DFT results

crystal & space group & case & method & remark & result & observed \\
\hline
PtCrMo₂N & P4/mmm & V(Pt)×, 30-atom cell, μi = μi(pure element) & PET-OMat-S (machine-learned potential) & - & formation enthalpy 3.09 eV & - \\
Ga₅AgCa₆ & Cmmm & (010) surface, t_film = 15.3 Å & r2SCAN & - & surface energy γ 0.79 J m-2 & - \\
Al₆Ga₉P₃As₁₀Te₂ & P1 & two solute atoms near each other & r2SCAN & doubtful: a label or description may not fit the structure that was computed & shortest Te···Te pair distance d_min 4.055 Å & - \\
V₂NAs & P6₃/mmc & Nb(V), 1 out of 16 & r²SCAN+D3(BJ) & - & DOS within ~0.4 eV of EF 0.737 states/eV per atom & - \\
Ti₄C₂SnPb & P2/m & - & HSE06 & - & V/N 15.2 Å^3/atom & - \\
Co₂Fe₂Mn₃ & R-3m & (11-20) surface, t_film = 3.6 Å & HSE06 & - & theoretical band gap 0.00 eV & - \\
AlAsSiS & P3m1 & nanosheet, 1L nanosheet & G0W0+BSE & - & binding energy Eb of the lowest-energy direct exciton 0.615 eV & - \\
Ga₈PAs₄Sb₃ & Cm & - & r2SCAN & - & a 26.93 Å; length of lattice vector b 4.118 Å; cell parameter along the c axis 7.124 Å & - \\
Sn₂Mg₂Ba & P4/nmm & (100) surface, t_film = 9.7 Å & HSE06 & doubtful: it includes the strain energy of another functional's geometry & surface energy γ 0.69 J m-2 & - \\
Mg₂SiO₄ (dimagnesium silicate) & P-3m1 & - & HSE06 & - & theoretical max. energy gap near EF 6.668 eV; theoretical energy separation between the highest filled and lowest empty states 6.668 eV & Mg2SiO4 (forsterite, Pnma): band gap = 8.4 eV (single crystal) \\
Sb₃Se₄ & R-3m & V(Se)× (3-fold site), 49-atom supercell, Se-rich conditions & rVV10 & - & formation enthalpy 1.14 eV & - \\
Pb₅Se₄Te & Immm & (010) surface, t_film = 9.3 Å & HSE06 & - & theoretical band gap 1.23 eV & - \\
Pt₆TiMg & P4/mmm & W(Ti), 1 out of 4 & r2SCAN & - & substitutional energy 2.48 eV & - \\
Li₅NBr₂ & Immm & Brᵢ×, 40-atom supercell & r2SCAN & - & total spin moment per cell 1 Bohr magnetons; maximum local spin moment 0.681 Bohr magnetons & - \\
Ga₇Fe₅Sc & Cm & Sc(Ga)× (next to 5 Fe, 5 Ga and 2 Sc), 26-atom supercell & r2SCAN & - & DOS within ~0.4 eV of EF 0.453 states/eV per atom; spin polarization around the Fermi energy -14.10 %; total spin moment per cell 21.02 Bohr magnetons; maximum local spin moment 2.677 Bohr magnetons & - \\
MoSi₂ (moly disilicide) & - & thin (101)-oriented layer, thickness ~12 Å, As replacing the outermost Si atoms & PBEsol & - & E_vac − EF 4.74 eV & - \\